First-principles data

Calculations on the YCo2Si2(100) surface (I4/mmm) (film 7.7 angstroms in thickness) with PBEsol yield a calculated band gap of 0.00 eV.

With r2SCAN+rVV10, we obtain for the TaB2(100) surface (I41/amd) (film 9.5 angstroms in thickness) a calculated band gap of 0.00 eV. Measurements on bulk TaB2 (phase not stated) find a band gap of 0 eV (metallic, no gap).

Calculations on Y3Pt2Si3 (Cmcm) with PBEsol yield a calculated band gap of 0.00 eV.

Calculations on the TiMoN2(10-10) surface (P-3m1) (film 7.4 angstroms in thickness) with LDA yield a calculated band gap of 0.00 eV.